DFT results

With HSE, we obtain for Ti in place of Hf in a stack of (010) monoclinic HfO₂ between (001) TiN electrodes (3.3 Å from the electrode's outer plane at interface 1, in the monoclinic HfO2, at a site bonded to 7 O, 9.4×10¹³ per cm²) (remark: one site in one model; includes another atom's leaving its site) a Bader charge transfer from defect to electrode, in electrons gained by the electrode of -0.08 and a net atomic charge of Ti from Bader analysis of 2.38 e.
Calculations on N-substituted O site in an a-HfO₂ stack with W(110) electrodes on both sides and 6.2 more O per square nanometre (1.3 Å from the electrode's outer plane at interface 1, at a site bonded to 1 Hf + 2 W, 8.8×10¹³ per cm²) with LAK (remark: one site in one model) yield a Bader charge transfer from defect to electrode, in electrons gained by the electrode of -0.38 and a net atomic charge of N from Bader analysis of -1.62 e.